Simulation summary

Calculations on InAl5As6 (C2) with HISS yield a theoretical widest gap near the Fermi level of 2.372 eV and a theoretical gap between filled and empty levels of 2.372 eV.

With LDA, we obtain for Ta substituting for Zr in ZrGe (Pnma) (1 in 16) (remark: doubtful: it includes the strain energy of another functional's geometry) a substitution energy of 1.61 eV.

Calculations on a neutral silicon-on-germanium antisite (SiGe) in GeSiN2O (Pmm2) (40-atom cell, μ_i = μ_i(pure element)) with MACE-MPA-0 (machine-learned potential) yield a formation energy of -2.75 eV.

Calculations on a (001)-cut slab of Al4MoTi (~12 Å thick ({001} of the parent tetragonal lattice), outermost Ti replaced by Nb) with PBEsol yield a work function of 4.16 eV.

With HSE06, we obtain for MoTa2(11-20) (P-3m1) (9.1 Å thick film) a theoretical band gap of 0.00 eV.

Calculations on Ta2CN (P-6m2) with BEEF-vdW yield a density of states within about 0.2 eV of the Fermi level of 0.521 states/eV per atom and a mean Fermi velocity of 3.849 10⁵ m/s.

Calculations on a neutral lanthanum-on-yttrium antisite (LaY) in Ga4YLa3 (P4/mmm) (32 atoms/cell) with r2SCAN+SOC yield a density of states within about 0.4 eV of the Fermi level of 0.541 states/eV per atom.

With r2SCAN, we obtain for Cd6ZnSTe6 (P1) a lattice constant a of 7.832 Å, a lattice constant b of 9.039 Å and a lattice constant c of 14.29 Å.

With rMS-RPBEl, we obtain for Ti3TaC4 (Pm-3m) a density of states within about 0.4 eV of the Fermi level of 0.243 states/eV per atom.

With HSE06, we obtain for NbZnLaBaO6 (P1) a lattice constant a of 5.701 Å, a lattice constant b of 5.702 Å and a lattice constant c of 5.703 Å.

With PBEsol+DMFT, we obtain for AlMn(100) (Pmma) (14.9 Å thick film) a theoretical band gap of 0.00 eV.

Calculations on FeRaLiF6(11-20) (P312) (8.0 Å thick film) with HISS yield an ionization energy of 9.50 eV.

Calculations on AlAg2Y3 (P4/mmm) with PBEsol yield a density of states within about 0.4 eV of the Fermi level of 0.755 states/eV per atom.

Calculations on Ge2N2O (Cm) with HSE06 yield a theoretical widest gap near the Fermi level of 4.434 eV and a theoretical gap between filled and empty levels of 4.434 eV.

Calculations on the (101) surface of Ta5W4Pd (P4/mmm) (12.7 Å film) with EAM (force field) yield a surface energy of 2.49 J/m².

Calculations on VPt4 (I4/m) with MEAM (force field) yield a bulk modulus of 280 GPa.

Calculations on InMnCsCl6(11-20) (P312) (13.1 Å thick film) with optB88-vdW yield a magnetic moment of 0.56 μB per atom.

With HSEsol, we obtain for ordered AgCl0.5Br0.5(110) (I-42d) (8.5 Å thick film) an electron affinity of 4.59 eV.

Calculations on VCsI3(10-10) (P63/mmc) (13.8 Å thick film) with HSE12 (remark: not the ground state) yield a largest spin moment on one atom of 2.820 μB.

With SCAN+rVV10, we obtain for Bi2CeLi3 (P-3m1) (remark: doubtful: it includes the strain energy of another functional's geometry) a formation energy of -0.79 eV per atom.

Calculations on the (10-10) surface of V2W7 (P-3m1) (3.8 Å film) with r2SCAN yield a work function of 4.31 eV.

With PET-OMat-S (machine-learned potential), we obtain for Sn5Ge7 (Cm) a formation energy of 0.04 eV per atom.

With LDA, we obtain for ZnCuOS (P3m1) a formation energy of -0.85 eV per atom.

With PBEsol, we obtain for RuLa5Te4(001) (I4/m) (9.6 Å thick film) a work function of 3.27 eV.

With SevenNet-l3i5 (machine-learned potential), we obtain for Sn2Al3RuSc3 (P-62m) an elastic constant C44 of 45.27 GPa, a Poisson's ratio (Hill average) of 0.325, a longitudinal speed of sound in a polycrystal of 5.032 km/s, a transverse speed of sound in a polycrystal of 2.565 km/s and an elastic Debye temperature of 318.0 K.

With r2SCAN, we obtain for the (100) surface of Mg2AgGaSe4 (I-42m) (14.9 Å film) an electron affinity of 4.73 eV.

With r2SCAN+rVV10, we obtain for a neutral sulfur-site vacancy (VS) (site 1 of 3) in Nb2PdS6 (C2/m) (27 atoms/cell) a mean outward shift of the defect site's first shell of neighbours of 0.114 Å and a largest shift of a host atom of 0.238 Å.

With LDA, we obtain for BaSrCdPBi(010) (Cmc21) (17.0 Å thick film) a work function of 2.68 eV.

Calculations on MgScNiCu (F-43m) with PBEsol yield a formation energy of -0.25 eV per atom.

Calculations on CuIr2La2(100) (Immm) (6.4 Å thick film) with HSE06 yield a work function of 2.86 eV.

With HSE06, we obtain for Pt2GeBi (Pbcm) (remark: doubtful: it includes the strain energy of another functional's geometry) a formation energy of -0.44 eV per atom.

With HSE12s, we obtain for neutral carbon in an interstitial position (C_{i}) in SnLaMg (P4/nmm) (24 atoms/cell) a density of states within about 0.4 eV of the Fermi level of 0.508 states/eV per atom.